DFT results

compound & space group & method & theoretical band gap E$_g$ [eV] \\
\hline
C2SbO3 & C2/m & HSE06+D3 & 3.54 \\